At the r2SCAN level, PtAl2 (Fm-3m) (fluorite-type structure, in compression along [111], other stresses relaxed) (remark: past the first instability in r2SCAN) shows a length of the most stretched Al–Al bond at 8% compressive strain of 3.067 angstrom, a length of the most stretched Al–Al bond at 10% compressive strain of 3.103 angstrom, a length of the most stretched Al–Al bond at 12% compressive strain of 3.140 angstrom, a length of the most stretched Al–Al bond at 14% compressive strain of 3.178 angstrom, a length of the most stretched Al–Al bond at 16% compressive strain of 3.220 angstrom and a length of the most stretched Al–Al bond at 18% compressive strain of 3.265 angstrom.
At the r2SCAN level, Al3Sc (Pm-3m) (L12 structure, in shear on (111) along [-1-12], other stresses relaxed) shows an Al–Al distance for the most elongated Al–Al neighbor pair under 17.5% shear strain of 3.098 angstrom.